{"formula": "orthorhombic CsO", "sg": "Immm", "case": "Cl incorporated on the O sublattice, sublattice concentration 1/16", "xc": "RPBE+D3", "remark": "doubtful: it includes the strain energy of another functional's geometry", "energy of substitution [eV]": -0.99}